Computed values

Compound  Symmetry  System  Method  Remark  Result
fluorine atom adsorbed on the clean (110) facet of GaAs  -  coverage of 0.74 nm⁻²  r2SCAN+rVV10  -  net atoms-in-molecules (Bader) charge on the adsorbate -0.75 e; change in vacuum level on adsorption 0.29 eV; size of the Hirshfeld-partitioned spin moment on the adsorbed species 0.00 Bohr magnetons
gaseous LaCl2(SMe)  -  name: dichloro(methanethiolato)lanthanum  ωB97M-V//ωB97X-D3(BJ)  not checked against measurements  IP_vert 9.20 eV; IE_ad (rearranged cation structure) 8.31 eV; E(neutral) − E(anion) with both at the neutral equilibrium geometry 1.08 eV; adiabatic electron affinity EA_ad 1.20 eV; anion vertical electron detachment energy (VEDE) 1.28 eV
α-cristobalite SiO2(101) with 4.9 single silanols per nm²  -  reaction O-SiMe3* + O3 → O-SiMe2(CH2-OOOH)* (oxidant's insertion; following O-H* + SiMe3(NMe2) → O-SiMe3* + HNMe2; the grafted Si is bonded to one O of the surface), 1.63 nm² cell  r2SCAN+rVV10  -  ZPE correction to the activation barrier, relative to the adsorbed state -0.17 eV; zero-point energy correction to the transition-state energy relative to the separated reactants -0.14 eV; change in the pre-reaction adsorption energy on including ZPE 0.03 eV; ZPE correction to the reaction energy, separated reactants → product 0.14 eV
CH3C* + O* -> CH2C* + OH* on Mo (110)  -  -  harmonic transition-state theory on rev-vdW-DF2  this method missed its lab check on barriers  200 °C forward rate constant per site at unit coverages, log10(k/s⁻¹) -3.3; 300 °C forward rate constant per site at unit coverages, log10(k/s⁻¹) -0.6; 400 °C forward rate constant per site at unit coverages, log10(k/s⁻¹) 1.3; log10 of the backward rate constant in site⁻¹ s⁻¹ at 300 °C and unit coverages 8.3
bare a-InGaZnO4  -  C atom (in C2H8NSi; bonded to 3 H and N; C-N 1.48 Å) of reacted SiH3(NMe2) (split into C2H8NSi (on O and Zn) and H (on Ga)), surface coverage 0.86 nm⁻²  r2SCAN ΔSCF on r2SCAN+rVV10 geometries  its lab check passed, but had no case like this; one small patch, and a learned potential made the glass; other products may be lower  carbon 1s ionisation energy referred to the adsorbate-free surface's vacuum level after calibration against a single measured line 292.09 eV
3C-carborundum  -  Sc_C center, 1×10²⁰ cm⁻³ defects in the +1 charge state, Sc displaced on relaxation into an interstitial–vacancy-like pair, without phonon–carrier scattering  r2SCAN + T-matrix and Boltzmann transport  this method missed its lab check on dopants that give free carriers; the defect's scattering is probably a little low  mean defect scattering rate of 2 THz phonons 0.58 ns⁻¹; mean defect scattering rate of 3 THz phonons 3.6 ns⁻¹; mean defect scattering rate of 4 THz phonons 17 ns⁻¹; mean defect scattering rate of 6 THz phonons 300 ns⁻¹; mean defect scattering rate of 8 THz phonons 250 ns⁻¹; mean defect scattering rate of 12 THz phonons 200 ns⁻¹
Ga-doped zinc-blende Al0.75Sc0.25N (25% of cations replaced)  -  zero external stress, random alloy modelled by one Al24Sc12Ga12N48 SQS  HSE06 on r2SCAN+rVV10 geometries  not checked against measurements  total energy relative to the wurtzite structure 88.6 meV per formula unit
amorphous In-Ga-Zn-O (In:Ga:Zn = 2:2:1)  -  In atom (bonded to 5 O; to 6 O without the defect; 2.63 Å from the defect) at interstitial H (charge -1; as H on metal; nearest metals Zn at 1.6 Å, In at 2.3 Å, In at 2.6 Å, Ga at 3.4 Å and In at 3.6 Å)  LAK on r2SCAN geometries  such values missed their lab check, which had only other elements; a learned potential made the glass; usually not the lowest form at this charge  ¹¹⁵In quadrupolar coupling constant C_Q 218 MHz
ZrC  Fm-3m  cleavage on the (100) plane, cut between atomic planes 2.36 Å apart, with Zr and C outermost on both sides  DFT-r2SCAN  -  normal traction T_n at rigid opening δ = 1.05 Å 18.2 GPa; normal traction T_n at rigid opening δ = 1.4 Å 11.8 GPa; normal traction T_n at rigid opening δ = 1.9 Å 5.83 GPa; normal traction T_n at rigid opening δ = 2.6 Å 2.11 GPa; normal traction T_n at rigid opening δ = 3.6 Å 0.52 GPa
monoclinic hafnium dioxide  -  Na_Hf center, overall spin moment 1 μB when the defect charge is 0, 0 μB when it is -1, metastable arrangement when it is 0  DFT-HSE06  such energies were too low in their lab check  vertical emission energy for recombination of a conduction band electron with the defect in charge state 0 3.23 eV
W at the Σ5 (310)[001] symmetric tilt grain boundary in fcc Rh  -  substituting for Rh 1.8 Å from the boundary plane, one solute atom per 0.91 nm²  DFT-r2SCAN  this method missed its lab check  segregation energy relative to a substitutional site in bulk Rh (negative = favorable segregation) 0.10 eV
Σ17 (410)[001] symmetric tilt grain boundary in rock-salt TaC  -  -  DFT-r2SCAN  -  closest C-C approach 3.03 Å; nearest-neighbor C-Ta distance (shortest) 2.06 Å; closest Ta-Ta approach 3.01 Å